Computed values

gaseous PdF3, name: palladium trifluoride
functional: r²SCAN-D4//ωB97X-D3(BJ)
remark: not checked against measurements
vertical electron affinity: 3.71 eV
adiabatic electron affinity: 4.14 eV
anion vertical detachment energy: 4.36 eV

initially adsorbate-free TiN(100) slab with Cl added at an areal density of 1.4 nm⁻², recoil ejection of Cl from the surface, topmost Cl, bonded to 1 surface Ti atom, initial velocity along the outward normal, 0.71 nm² supercell, T = 0 K
functional: RPBE on r²SCAN geometries
remark: not checked against measurements
frozen-atom removal energy (to take neutral Cl far away with every atom frozen): 4.12 eV

amorphous indium zinc oxide with an atomic In:Zn ratio of 2:1, O atom (bonded to 4 In at 2.05 to 2.44 Å), non-defective cell, melt-quench realization 2
functional: r²SCAN with semicore states
remark: such values missed their lab check; a learned potential made the glass
quadrupole coupling C_Q of ¹⁷O: 1.45 MHz

dissociation of adsorbed Mo(NH2)Cl into adsorbed Mo(NH)Cl and H on Mo/N-terminated β-Mo2N(001)
functional: harmonic transition-state theory on optB88-vdW//rev-vdW-DF2
remark: the same calculation in rev-vdW-DF2 missed its lab check on barriers
log10 of the backward rate constant in s⁻¹ (300 °C, per site at unit coverages): 1.8

bare TiN(100) versus amorphous Si3N4 with 4.3 NH2 and 4.3 NH per nm², initial uptake of RuO4 after the inhibitor benzotriazole (100 Pa; a full layer wherever it stays), precursor at 10 Pa
functional: transition-state theory on optB88-vdW//r²SCAN+rVV10 (no better than guessing on published processes)
remark: r2SCAN+rVV10 missed its lab check on sticking probabilities; first steps on ideal surfaces, not a film's selectivity; one patch of a glass that a learned potential made; the slab has a lower form; this approach missed its lab check on selectivity; uptake on Si3N4 may be too low; uptake on TiN(100) is rough
log10 of the uptake rate on TiN(100) over that on Si3N4 (150 °C): 2.4
log10 of the uptake rate on TiN(100) over that on Si3N4 (250 °C): 1.5

Co (P63/mmc, hexagonal), cleavage along a (0001) plane decorated with H interstitials, hydrogen sheet concentration 38.25/nm², equivalent to 2 in each primitive planar cell, neutral supercell, split at an interlayer distance of 1.98 Å
functional: r²SCAN on rescaled PBEsol geometries
change in the relaxed work of separation per H atom (its segregation energy from the crystal to the new surface, negative if it embrittles): -0.61 eV
relative change in the relaxed work of separation (from the pure crystal's): -84.4 %

gaseous InMe2(vinyl), name: dimethyl(vinyl)indium
functional: ωB97X-D3(BJ)
zero-point energy: 3.060 eV

free-standing (100) slab of antipolar orthorhombic (Pbca) Hf0.5Zr0.5O2 with 4 cation layers, indices in the a, b, c = 10.0, 5.2, 5.1 Å setting, Hf/Zr alternating plane by plane, adsorbate-free
functional: HSE06 on r²SCAN+rVV10 geometries
remark: not checked against measurements; the k-mesh can miss a band edge
electron affinity (from the bulk band edge, mean of both faces): 2.97 eV

gas-phase dissociative ionization e⁻ + SiH2(NMe3) → SiH2 + NMe3⁺ + 2 e⁻
functional: PBE0-D3(BJ)//ωB97X-D3(BJ)
remark: not checked against measurements
thermochemical threshold energy at 0 K: 9.02 eV

4H-SiC (space group P6₃mc) in which Te replaces 6.25% of the Si atoms (3.0×10²¹ cm⁻³), ordered array of neutral impurities on quasi-cubic (k) sites, 4 nearest-neighbor C, pure host's r2SCAN lattice, local symmetry C1h, spin-orbit coupling neglected
functional: r²SCAN
remark: not checked against measurements; its carriers are neither clearly free nor bound
shift of the valence band edge on doping (aligned at the host's cores): -0.134 eV
spectral weight kept by the valence band edge: 91 %
share of the valence band edge on Te: 2.3 %

InGaZnO4 (P2/m, monoclinic), antisite Ga on the Zn sublattice neighboring antisite Zn on the Ga sublattice, Ga and Zn ordered in rows, charge +1, spin 1/2, about C1 symmetry, nucleus: O with 3 Zn at 1.96 to 2.01 Å and 1 Ga at 2.01 Å, 2.59 Å from the atom with the most spin
functional: DD-PBE0 on HSE06 geometries
isotropic ¹⁷O hyperfine coupling a: -14.2 MHz
axial ¹⁷O hyperfine coupling b (A∥ = a + 2b): -19.3 MHz
quadrupole coupling eQVzz/h of ¹⁷O: -2.77 MHz
net spin on the atom (in its Voronoi cell): 0.111 electrons

borophosphosilicate glass (BPSG) with 3 B and 2 P atoms per 14 Si atoms (Si28B6P4O75 cell), reaction P-O + HF → P-F + H-O of one molecule with one P-O bond, one typical scissile bond of 1.56 Å, first coordination shell of the attacked P: 4 O, of the leaving O: 1 P and 1 Si subtending 134°
functional: rev-vdW-DF2 on r²SCAN+rVV10 geometries
remark: not checked against measurements; the glass is a bond-switching model
energy of the molecule beside the bond before it reacts (relative to the free gas and the empty glass): -0.45 eV

monoclinic HfO2, Hg-for-Hf substitution, N↑ − N↓ equivalent to 1 μB at q = -1 and 0 μB at q = -2
functional: HISS
remark: such values missed their lab check
vertical emission energy if radiative (electron capture at charge -1): 3.63 eV
vertical photoionization energy (electron release from charge -2): 5.68 eV

polar orthorhombic (Pca21) ZrO2 with Y on 12.5% of the cation sites and F on 6.25% of the anion sites, stress-free, one quasi-random Zr28Y4O60F4 cell
functional: r²SCAN+rVV10
effective coordination number of F: 2.9
mean bond length of F: 2.237 Å

hexagonal wurtzite AlN having Ca on 6.25% of its cation sites and compensating vacancies on 2.08% of its N sites, fully relaxed, single Al45Ca3N47 SQS
functional: LDA
remark: the same calculation in r2SCAN+rVV10 missed its lab check
optical permittivity perpendicular to c: 4.71
optical permittivity along c: 4.95

polar orthorhombic (Pca21) Hf0.5Zr0.5O2 with Si on 6.25% of the cation sites, (111) film at -1% biaxial strain, one quasi-random Hf15Zr15Si2O64 cell, uniform polarization reversal with oxygen crossing the cation planes, through Pbcm
functional: PBEsol
remark: the same calculation in r2SCAN+rVV10 missed its lab check; real films switch at far lower fields
intrinsic coercive field from the path's steepest slope (forward): 19.8 MV/cm
intrinsic coercive field from the path's steepest slope (backward): 21.7 MV/cm

uncovered (111) face of copper, Cl atom (bonded to Hf, and to Cu of the surface; one of 3 alike) of intact adsorbed HfCl4, coverage = 1.14/nm2
functional: RPBE ΔSCF on r²SCAN+rVV10 geometries
remark: its lab check passed, but had no case like this
core-level Cl 2p3/2 binding energy (from the Fermi level, calibrated to one measured line): 198.54 eV

aqueous-phase ligand exchange [Sr(H2O)9]²⁺ + C2H3O2⁻ → [Sr(C2H3O2)(H2O)8]⁺ + H2O, ligand, in any protonation state: acetate
functional: r²SCAN-D4/SMD//B3LYP-D4 with no outer waters
remark: the same calculation in ωB97M-V/SMD missed its lab check; the method's mean absolute error on like measurements is 8.8 log units
log10 of the binding constant at 25 °C: 3.3

reaction Nb(CH3)3Cl2* + SiI3* → Nb(CH3)3Cl* + SiClI3* on the Si-terminated NbSi2(10-12) surface
functional: harmonic transition-state theory on RPBE//rev-vdW-DF2
remark: only an estimate, as no saddle converged
log10 of the forward rate constant in s⁻¹ (200 °C, per site at unit coverages): 3.5
log10 of the forward rate constant in s⁻¹ (300 °C, per site at unit coverages): 5.7
log10 of the forward rate constant in s⁻¹ (400 °C, per site at unit coverages): 7.2
log10 of the backward rate constant in s⁻¹ (300 °C, per site at unit coverages): 6.0

free pair of neutral zinc and lanthanum atoms, lowest-energy electronic solution found, vs. two non-interacting atoms
functional: scalar-relativistic LDA
remark: not checked against measurements
interaction energy (2.2 Å apart): 0.510 eV
interaction energy (2.4 Å apart): -0.368 eV
interaction energy (2.6 Å apart): -0.712 eV

one extra H2O molecule (intact or dissociated into two OH groups) in amorphous In-Ga-Zn-O (In:Ga:Zn = 4:2:3), at a site beside a void where it rests at charge 0 as two hydroxyls, with O bonded to Zn at 2.00 Å, In at 2.28 Å, In at 2.30 Å, and O bonded to Ga at 1.92 Å, In at 2.25 Å
functional: HSE06 (relaxed in HSE06)
remark: a learned potential made the glass; not checked against measurements, and a related check on crystals missed; one site in one model
energy as two hydroxyls less that as the whole molecule: -0.89 eV

clean CoSi2(111) with the surface stacking sequence Si/Co/Si, Br atom (bonded to Si and Co of the surface) of reacted HBr (split into Br (on Co and Si) and H (on Co)), coverage = 0.91/nm2
functional: PBEsol ΔSCF on r²SCAN+rVV10 geometries
remark: its lab check passed, but had no case like this; other products may be lower
core-level Br 3d5/2 binding energy (from the Fermi level, calibrated to one measured line): 69.05 eV

the reaction CF3C(O)2CHC(CF3)O* → hfac* + O* on Ir(111), hfac: hexafluoroacetylacetonate
functional: rev-vdW-DF2
remark: not checked against measurements
reaction energy (each species adsorbed separately): -0.19 eV

Ta (Im-3m, cubic), exchange of a solute Pd atom with a neighboring Ta vacancy, d = 2.86 Å, Δ(x, y, z) = (0.5, 0.5, 0.5) in fractional coordinates
functional: r²SCAN
remark: not checked against measurements
energy barrier: 1.14 eV